Calculated properties

Formula	Case	Functional	Remark	Result
Ni(N,N,N',N'-tetramethylethylenediamine)Cl2* + AlCl2* → Ni(N,N,N',N'-tetramethylethylenediamine)Cl* + AlCl3* on Al-terminated Ni2Al3(10-11)	tmeda: tetramethylethylenediamine	harmonic transition-state theory on r2SCAN+rVV10//rev-vdW-DF2	the same calculation in rev-vdW-DF2 missed its lab check on barriers	log10 of the site-normalized forward rate constant in s⁻¹ at unit coverages, 200 °C 9.6; log10 of the site-normalized forward rate constant in s⁻¹ at unit coverages, 300 °C 10.1; log10 of the site-normalized forward rate constant in s⁻¹ at unit coverages, 400 °C 10.4; log10(k_rev/s⁻¹) at 300 °C, per site at unit coverages 3.2
reaction AlH3(N(CH3)3)* → AlH3* + N(CH3)3* on Al-terminated RuAl(100) precovered with 2.5 Me-amd per nm²	1.61 nm² cell, Me-amd: N,N'-dimethylacetamidinate	harmonic transition-state theory on r2SCAN+rVV10//rev-vdW-DF2	the same calculation in rev-vdW-DF2 missed its lab check on clean surfaces' barriers; only an estimate, as no saddle converged; may be too fast, as any rise to the separated fragments isn't counted	lg(k_fwd/s⁻¹) at 200 °C 7.6; lg(k_fwd/s⁻¹) at 300 °C 8.7; lg(k_fwd/s⁻¹) at 400 °C 9.4
the reaction Rh(CH2CHCHCH2)(Cp)* + H* → Rh(CH2CHCHCH2)* + CpH* on Rh(211) precovered with 11.2 H per nm²	1.78 nm² cell	harmonic transition-state theory on r2SCAN+rVV10//rev-vdW-DF2	the same calculation in rev-vdW-DF2 missed its lab check on clean surfaces' barriers; the barrier may be too low, as DFT didn't follow the whole path; DFT didn't follow the whole path; the slab's lower magnetic state isn't used; may be too fast, as any rise to the separated fragments isn't counted	log10 of the site-normalized forward rate constant in s⁻¹ at unit coverages, 200 °C 4.5; log10 of the site-normalized forward rate constant in s⁻¹ at unit coverages, 300 °C 6.0; log10 of the site-normalized forward rate constant in s⁻¹ at unit coverages, 400 °C 7.1
surface reaction CH3CC_ads → CH2CC_ads + H_ads on Ti5Si3(0001), Si/Ti termination	-	harmonic transition-state theory on RPBE//rev-vdW-DF2	the program warned about an electronic state	lg(k_fwd/s⁻¹) at 200 °C -3.2; lg(k_fwd/s⁻¹) at 300 °C -0.5; lg(k_fwd/s⁻¹) at 400 °C 1.5; log10(k_rev/s⁻¹) at 300 °C, per site at unit coverages -0.5